First-principles data

K$_{2}$RuZnC$_{6}$N$_{6}$ (Fm$\bar{3}$m, No. 225); MACE-MPA-0 (machine-learned potential); energy of formation -0.2 eV per atom
ZrRh$_{2}$Pd (P4/mmm, No. 123); DFT (r2SCAN); energy of formation -0.7 eV per atom
CaAlAg4 (F-43m); r2SCAN-L; energy of formation -0.1 eV per atom
AsCl$_{2}$Br (P1, No. 1); HSE06+D3(BJ); energy of formation -0.7 eV per atom
GePbSi2C3Sn (Cm); PET-OMat-S (machine-learned potential); energy of formation 0.6 eV per atom
Cu$_{2}$ScGaS$_{4}$ (I$\bar{4}$, No. 82); WC; energy of formation -0.9 eV per atom
RuIrO$_{4}$ (Cmmm, No. 65); mBEEF; energy of formation -1.0 eV per atom
CsNaK$_{4}$I$_{6}$ (C2/m, No. 12); PET-OMAD-S+D3(BJ) (machine-learned potential); energy of formation -1.7 eV per atom